amorphous Ni66Si34 was studied in r²SCAN (remark: a learned potential made the glass), where its harmonic specific heat at 100 K equals 0.245 kJ/(kg K), its harmonic specific heat at 150 K equals 0.345 kJ/(kg K), its harmonic specific heat at 200 K equals 0.403 kJ/(kg K), its harmonic specific heat at 250 K equals 0.437 kJ/(kg K), its harmonic specific heat at room temperature equals 0.459 kJ/(kg K) and its harmonic specific heat at 400 K equals 0.482 kJ/(kg K).
Within r2SCAN+rVV10, a-Al33.5Hf5.4O61.1 (remark: a learned potential made the glass) is found to have a harmonic specific heat at 500 K of 0.736 kJ/(kg K) and a harmonic specific heat at 600 K of 0.774 kJ/(kg K).
Within r2SCAN+rVV10, a-B26Al14O60 (remark: a learned potential made the glass) is found to have an electronic dielectric constant ε_el of 2.32 and a static dielectric constant of 4.66.
Within r2SCAN+rVV10, a-Si29.3Al12.6O19.2N38.9 (remark: a learned potential made the glass) is found to have an electronic dielectric constant ε_el of 3.56 and a static dielectric constant of 8.22.